Calculated properties

4H-CSi [P6$_{3}$mc, no. 186], Ni$_{Si}$, 4H, Si(h) site, charge state -2, 2 unpaired electrons, free-carrier scattering neglected, defect concentration 1×10²⁰ cm⁻³ by HSE06 (partly with r2SCAN force constants) + T-matrix and Boltzmann transport (remark: the same calculation in r2SCAN missed its lab check on dopants that give free carriers; leaves out scattering by the defect's spin or reorientation; from a small supercell, whose images affect the defect strongly) => avg. phonon-defect scattering rate (ΔM only, f = 2 THz) 0.093 ns⁻¹, avg. phonon-defect scattering rate (ΔM only, f = 3 THz) 0.55 ns⁻¹, avg. phonon-defect scattering rate (ΔM only, f = 4 THz) 2.2 ns⁻¹, avg. phonon-defect scattering rate (ΔM only, f = 6 THz) 29 ns⁻¹, avg. phonon-defect scattering rate (ΔM only, f = 8 THz) 110 ns⁻¹, avg. phonon-defect scattering rate (ΔM only, f = 12 THz) 48 ns⁻¹